Simulation summary

Compound	Symmetry	System	Theory	Result
Al2AsGa2N3	Pmm2	-	optB88-vdW	DOS near EF (about ±0.2 eV) 0.107 states/eV per atom
Al3IrRh2	P4/mmm	-	r2SCAN	DOS near EF (about ±0.2 eV) 0.245 states/eV per atom; polarization-averaged intraband plasma energy 4.380 eV; ωp (basal plane) 4.415 eV; c-axis Drude plasma frequency 4.309 eV; directionally averaged resistivity–mean free path product 21.09 10⁻¹⁶ Ω m²; ρλ figure of merit for basal-plane transport 19.88 10⁻¹⁶ Ω m²
AlMn3Zn2	Cmmm	-	r2SCAN	DOS near EF (about ±0.2 eV) 0.546 states/eV per atom; spin polarisation near the Fermi level -38.91 %; maximum site-projected spin moment 3.485 Bohr magnetons
Pt2S2Se4Ti	P3m1	-1.5% biaxial strain in the (0001) plane	LDA	DOS near EF (about ±0.2 eV) 0.267 states/eV per atom; strain energy 4.704 meV/atom; average in-plane stress (σxx + σyy)/2 (tensile > 0) -2.691 GPa
CTi	P6/mmm	on the lattice of TiO	HSE06	DOS near EF (about ±0.2 eV) 0.517 states/eV per atom
Bi2Ni	C2/m	-	SCAN	DOS near EF (about ±0.2 eV) 0.460 states/eV per atom
HfNSTi	P63mc	-	HSEsol+SOC	DOS near EF (about ±0.2 eV) 0.333 states/eV per atom
Co2InZn	P4/mmm	-	r2SCAN	DOS near EF (about ±0.2 eV) 0.535 states/eV per atom; Fermi-surface average of vF 3.967 10⁵ m/s; shear modulus (VRH average) 83.81 GPa; polycrystalline Young's modulus (Hill) 215.2 GPa; Hill-averaged Poisson ratio 0.284; longitudinal sound speed in the polycrystalline material 5.420 km/s